Simulation summary

Compound  Space group  measured  Method  Heat of formation [eV atom⁻¹]
ThSi2-type BaGe2  -  -  r2SCAN+rVV10  -0.61
SrSnN2  R-3m, rhombohedral  -  r2SCAN+rVV10  -0.51
ThBi  Pm-3m, cubic  -  PBEsol  -0.59
SrB2H6  R3m  -  optB86b-vdW  -0.39
Cu2ZnGa2Se5  C2, monoclinic  -  HSE06  -0.67
LuSe3  Cmcm, orthorhombic  -  r2SCAN+rVV10  -1.17
ordered Cs0.5K0.5ClF  P4/mmm, tetragonal  -  r2SCAN  -1.98
Cu2InCrS4  Cm, monoclinic  -  r2SCAN  -0.65
ScCuSi  I4/mmm, tetragonal  -  r2SCAN  -0.59
CaAlF5  P21/m, monoclinic  -  r2SCAN  -4.00
Cs3Pt2Ge2Cl  Pmmn, orthorhombic  -  r2SCAN+rVV10  -0.87
CsAlMo2O8  P-3m1, trigonal  -  r2SCAN  -2.45
KZnAs  P-6m2, hexagonal  -  r2SCAN  -0.60
ScGa4N5  P3m1  -  r2SCAN+rVV10  -0.93
Y2AlSi2  Immm, orthorhombic  -  r2SCAN  -0.78
Bi2TiO5  Cmc21  -  r2SCAN  -2.07
W2B7  P321, trigonal  -  r2SCAN  -0.02
Bi2Po  P-3m1, trigonal  -  r2SCAN  -0.09
Nb3AuB4  Pmmm, orthorhombic  -  r2SCAN  -0.65
Sr5HgGe2  I4/mcm, tetragonal  -  PBE  -0.51
CaSiF6  R-3  CaSiF6 (tetragonal): formation enthalpy -2824 kJ/mol (298.15 K)  r2SCAN  -3.77
CsGaH4  P213, cubic  -  r2SCAN  -0.25
YIr2B2C  I4/mmm, tetragonal  -  r2SCAN  -0.64
ReZn2Ge2  Fmmm, orthorhombic  -  r2SCAN  0.10
PdZr2Se2S4  C2/m, monoclinic  -  r2SCAN+rVV10  -1.10
Na3VO3Se  R3c, rhombohedral  -  r2SCAN+rVV10  -2.08
RbNbB2O6  Pmn21, orthorhombic  -  r2SCAN  -2.70
Sc2Mo3Ge4  Pnma, orthorhombic  -  r2SCAN  -0.57
Pt2CuSi6  I4/mmm, tetragonal  -  r2SCAN  -0.18
NaSeCN  R3m  -  r2SCAN  -0.25
Ba2NiO3  Immm, orthorhombic  -  r2SCAN  -2.25
NaAgTiF6  P312  -  r2SCAN+rVV10  -3.04